Calculated properties

Crystal & Space group & System & Theory & Remark & Result & measured \\
\hline
AlInZr₂ & P4/mmm & -1% biaxial strain in the (100) plane & PET-MAD-S 1.6 (machine-learned potential) & - & frequency of the lowest Γ-point optical mode (negative values denote imaginary frequencies) 103.9 cm⁻¹ & - \\
CuPSn & P6̄2m & - & PET-OMAD-S (machine-learned potential) & - & frequency of the lowest Γ-point optical mode (negative values denote imaginary frequencies) -58.02 cm⁻¹ & - \\
AlAuPt₂ & P4/mmm & on the lattice of Pt2CuAl & HSE12 & - & frequency of the lowest Γ-point optical mode (negative values denote imaginary frequencies) 98.92 cm⁻¹ & - \\
CuHfPdSi₂ & I4̄m2 & - & GGA-PBEsol & - & frequency of the lowest Γ-point optical mode (negative values denote imaginary frequencies) 105.9 cm⁻¹; phonon-limited in-plane resistivity ρ_ab at 300 K 16.04 μΩ·cm; ρ_ph(300 K) along c 15.46 μΩ·cm; electron-phonon interaction constant lambda 0.268; electron mean free path at 300 K 10.47 nm & - \\
AgZn2InO4 & I-42m & - & GGA-PBEsol & - & frequency of the lowest Γ-point optical mode (negative values denote imaginary frequencies) 36.44 cm⁻¹ & - \\
B₂GaInN₄ & I4̄2m & -0.8% biaxial strain in the (110) plane & GGA-PBEsol & - & frequency of the lowest Γ-point optical mode (negative values denote imaginary frequencies) 207.7 cm⁻¹; mean phonon thermal conductivity κ_ph at a temperature of 300 K 41.17 W/m·K; κ_L perpendicular to c at 300 K 41.59 W/m·K; lattice thermal conductivity in the c direction at 300 K 40.33 W/m·K; isotopically pure lattice thermal conductivity κ_pure at 300 K, averaged over x, y and z 42.02 W/m·K & - \\
Ga4PSb3 & Amm2 & - & r²SCAN & - & frequency of the lowest Γ-point optical mode (negative values denote imaginary frequencies) 46.21 cm⁻¹; mean phonon thermal conductivity κ_ph at a temperature of 300 K 18.57 W/m·K; isotopically pure lattice thermal conductivity κ_pure at 300 K, averaged over x, y and z 18.96 W/m·K & - \\
PtSr₄ & P2/m & - & r²SCAN & - & frequency of the lowest Γ-point optical mode (negative values denote imaginary frequencies) 33.13 cm⁻¹ & - \\
Au₃CaGeSn & P6̄m2 & - & r²SCAN & - & frequency of the lowest Γ-point optical mode (negative values denote imaginary frequencies) -39.83 cm⁻¹ & - \\
CoNZn₃ & P4/mmm & - & SevenNet-0 (machine-learned potential) & - & frequency of the lowest Γ-point optical mode (negative values denote imaginary frequencies) -55.65 cm⁻¹ & - \\
3R-S₂Ta & - & +2% biaxial strain in the (0001) plane, other dimensions held & HSE06+D3(BJ) & - & frequency of the lowest Γ-point optical mode (negative values denote imaginary frequencies) 238.7 cm⁻¹ & - \\
zinc blende MgSe & F4̄3m & +3% biaxial strain in the (001) plane, other dimensions held & r²SCAN & - & frequency of the lowest Γ-point optical mode (negative values denote imaginary frequencies) 245.2 cm⁻¹; mean electronic dielectric constant ε_∞ 4.239; direction-averaged n(0) 2.059; birefringence (n_e − n_o) -0.006 & unstrained MgSe (halite type, Fm-3m): refractive index = 2.48 (at 589 nm); unstrained MgSe (rock-salt, Fm-3m): electronic permittivity = 5.95 \\
LaCu2Zn2 & I4/mmm & - & BEEF-vdW & - & frequency of the lowest Γ-point optical mode (negative values denote imaginary frequencies) 85.08 cm⁻¹ & - \\
PdPtZn₈ & P4/m & - & r²SCAN & - & frequency of the lowest Γ-point optical mode (negative values denote imaginary frequencies) 89.01 cm⁻¹ & - \\
As₂CuHf & R3̄m & - & GGA-PBEsol & - & frequency of the lowest Γ-point optical mode (negative values denote imaginary frequencies) 27.80 cm⁻¹ & - \\
AsIn₃Te₄Zn & P1 & - & PET-OMAD-S (machine-learned potential) & - & frequency of the lowest Γ-point optical mode (negative values denote imaginary frequencies) 53.12 cm⁻¹ & - \\
In3PSb2 & Imm2 & - & GGA-PBEsol & - & frequency of the lowest Γ-point optical mode (negative values denote imaginary frequencies) 38.91 cm⁻¹; mean phonon thermal conductivity κ_ph at a temperature of 300 K 9.950 W/m·K; isotopically pure lattice thermal conductivity κ_pure at 300 K, averaged over x, y and z 9.990 W/m·K & - \\
CsLi2VO4 & I-42m & - & GGA-PBEsol & - & frequency of the lowest Γ-point optical mode (negative values denote imaginary frequencies) -42.00 cm⁻¹; mean electronic dielectric constant ε_∞ 3.415; direction-averaged n(0) 1.848; birefringence (n_e − n_o) 0.034 & - \\
CdHgS₂ & I4̄2d & - & SevenNet-0+D3(BJ) (machine-learned potential) & - & frequency of the lowest Γ-point optical mode (negative values denote imaginary frequencies) 26.59 cm⁻¹ & - \\
Cs₂F₆InRb & Fm3̄m & - & r²SCAN & - & frequency of the lowest Γ-point optical mode (negative values denote imaginary frequencies) -51.50 cm⁻¹; mean electronic dielectric constant ε_∞ 2.170; direction-averaged n(0) 1.473; birefringence (n_e − n_o) 0.000 & - \\
Ag₂Br₄Pb & C2/m & +1.5% biaxial strain in the (010) plane & r²SCAN & doubtful: it relaxed to a cell whose proportions differ from the given one's by over 8% & frequency of the lowest Γ-point optical mode (negative values denote imaginary frequencies) 13.52 cm⁻¹ & - \\
Co2NbSi3 & P-4m2 & - & GGA-PBEsol & - & frequency of the lowest Γ-point optical mode (negative values denote imaginary frequencies) 186.2 cm⁻¹ & - \\
Ge₄SiSn & Imm2 & at 4.5 GPa & MACE-MPA-0 (machine-learned potential) & - & frequency of the lowest Γ-point optical mode (negative values denote imaginary frequencies) 68.56 cm⁻¹ & - \\
NbTaS3Te & P3m1 & on the lattice of NbVS3Te & r2SCAN+D3(BJ) & - & frequency of the lowest Γ-point optical mode (negative values denote imaginary frequencies) 24.75 cm⁻¹ & - \\